Formula  Space group  Case  experimental value  Method  Remark  Theoretical bandgap energy [eV]
Na$_2$SnTeO$_6$  R$\bar{3}$  -  -  r²SCAN  -  1.8
ZrPtGe  F$\bar{4}$3m  at p = 6 GPa  -  PBE0  -  2.4
CdMg$_2$ZnTe$_4$  P$\bar{4}$2m  uniaxially strained by +2% along [100], zero transverse strain  -  HSE06@PBE  -  2.2
Sn2P  I41/amd  +0.75% biaxial strain in the (001) plane  -  GGA-PBE  -  0.0
GeHfO$_4$  F$\bar{4}$3m  -  -  HSE03  -  5.9
In$_4$Al$_2$P$_5$Sb  Pm  uniaxially strained by -1.5% along [001]  -  HSE06@PBE  -  1.1
Cd$_4$Si$_3$GeN$_8$  P1  constrained to the Zn$_4$Si$_3$GeN$_8$ lattice  -  PBE0@PBE  -  4.2
Si  Pm-3m  -  Si (Fd-3m): band gap = 1.1 eV (bulk)  r2SCAN+D4  -  0.0
LaLuAl$_2$O$_6$  Pmma  (010) biaxial strain, ε = -3.6%  -  PBE0@PBE  -  6.4
Ca2SbPO6  Fm-3m  -  -  HSE06@PBE  -  2.9
Sc2InAl2N5  I4/mmm  +2% uniaxial strain along [001]  -  r²SCAN  -  1.2
MnZn$_4$S$_5$  P3m1  P3m1 chemical order, 10% hetero-pairs  -  PBE+U  -  1.4
CoSb$_6$Se$_2$  P$\bar{6}$2m  -  -  r²SCAN  -  0.0
InGaSeTe  R3m  biaxially strained by +2.4% in the (0001) plane, cell otherwise fixed  -  HSE06@PBE  doubtful: the gap is so narrow that the bands may be crossed or inverted  0.1
cubic perovskite cesium lead fluoride  -  uniaxially strained by +1% along [111]  -  HSE06@PBE  -  3.3
Ni$_4$GeSi$_3$  Pm  constrained to the Pt$_4$GeSi$_3$ lattice  -  GGA-PBEsol  -  0.0